First-principles data

G0W0 with spin-orbit coupling gives Ag2MgGeTe4 (space group No. 82) a calculated band gap of 1.03 eV.
r²SCAN predicts that zircon dysprosium vanadate has a formation energy of -3.32 eV/atom.
HSE06 predicts that (NO2)8BiSb7F48 (space group No. 71) has a calculated band gap of 5.25 eV.
r²SCAN gives Ti4NbC3N2 (space group No. 166) a density of 5.72 g/cm³, an energy above competing phases of 10 meV/atom, a cohesive energy of 7.08 eV/atom and a states at Fermi level of 0.29 per eV per atom.
r²SCAN predicts that SrLaGa3O7 (space group No. 35) has a net magnetic moment of 0.00 μB/atom.
the study of doping limits (r²SCAN+rVV10, against HSE06's band edges) predicts that diphosphorus triselenide (P2Se3) (space group No. 14) has a n-type doping limit below the conduction-band bottom of 0.335 eV.
r²SCAN+U gives Ti2WO6 (space group No. 162) a formation energy of -2.81 eV/atom.
r²SCAN predicts that wurtzite-derived Zn2PN3 has a calculated least direct gap of 3.85 eV.
HSE06 gives Ba2Sc2O5 (space group Pbam) a calculated least direct gap of 4.34 eV, a density of 5.26 g/cm³ and an energy above competing phases of 17 meV/atom.
NEVPT2 gives sodium zinc orthosilicate (Na2ZnSiO4) (space group No. 7) an energy of Co²⁺'s ⁴T1(F) band of 0.911 eV and an energy of Co²⁺'s ⁴T1(P) band of 2.49 eV.
r²SCAN predicts that the (10-12) surface plane of HfZr2N3 (space group No. 164) has an adsorption energy of H by r2SCAN of -0.598 eV.
the study of doping limits (r²SCAN+rVV10, against HSE06's band edges) predicts that Ag2HgSnSeS3 (space group Cm) has a n-type doping limit below the conduction-band bottom of -0.071 eV and a p-type doping limit above the valence-band top of 0.28 eV.
BEEF-vdW predicts that Mg3Ir (space group No. 194) has a net magnetic moment of 0.00 μB/atom.
B3LYP gives Y8V7O28(PO4) (space group No. 82) a formation energy of -3.29 eV/atom.
r²SCAN+rVV10 predicts that PrAuZn (space group Pnma) has a bulk modulus of 85 GPa.
r²SCANh predicts that spinel Y2CdS4 has a calculated band gap of 2.17 eV.
r²SCAN+D4 predicts that HoB (space group No. 166) (remark: 4f moments left out; the magnetic order is undecided) has a largest atomic moment of 0.02 μB, a magnetisation of 0.03 T and a size of the spin polarisation at Fermi level of 1 %.
r²SCAN+rVV10, against HSE06's band edges gives hydrogen in an interstitial position in B2C18O4F12 (space group No. 14) a defect's deepest level, from the nearer band edge of 0.81 eV, a defect's donor level, below the conduction-band bottom of 1.02 eV and a formation energy of interstitial H⁺ at the valence-band top of 0.58 eV.
r²SCAN+rVV10 gives Pd3S2 (space group No. 155) (remark: with most of the surface rearranged) an elongation of the equilibrium shape of 1.03, a flatness of the equilibrium shape of 1, a share of the equilibrium shape on its main form of face of 49 %, a mean surface energy of the equilibrium shape of 0.82 J/m², a formation energy of a 5 nm particle of -0.163 eV per atom and a sphericity of the equilibrium shape of 0.95.
r²SCAN gives Zr5S2 (space group No. 15) a bulk modulus of 125 GPa.
r²SCAN gives CeHf7O16 (space group P-1) an elongation of the equilibrium shape of 1.06, a flatness of the equilibrium shape of 1.08, a share of the equilibrium shape on its main form of face of 26 %, a mean surface energy of the equilibrium shape of 1.26 J/m², a formation energy of a 5 nm particle of -3.632 eV per atom and a sphericity of the equilibrium shape of 0.894.
r²SCAN+U gives the (02-21) surface plane of Cu3Co3Te2O12 (space group No. 148) (on: cation) (remark: with the H2O split) an adsorption energy of H2O on a metal or metalloid ion of -2.01 eV.
r²SCAN gives PbCu2O2 (space group C2/c) (remark: no self-trapped carrier was found) an electron self-trapping energy of 0.00 eV and a self-trapping energy of an electron on a metal or metalloid of 0.00 eV.
HSE06 predicts that Rb2TeO3 (space group C2/m) has a calculated band gap of 4.78 eV.